Calculated properties

Compound  Case  Functional  Remark  Excess stress per surface in the direction of the 5.01 Å cell edge (positive values tensile) [N/m]  Excess stress per surface transverse to the 5.01 Å cell edge (positive values tensile) [N/m]  Magnitude of the excess shear stress per face along the 5.01 Å cell edge [N/m]
unsupported 12-cation-layer (101) slab cleaved from ferroelectric o-HfO2 (Pca21)  polar axis [001], no adsorbates  r²SCAN+rVV10  not checked against measurements; includes the effect of the field from its faces' net charge; it may have no barrier to the lower form; only metastable  -3.58  2.48  0.12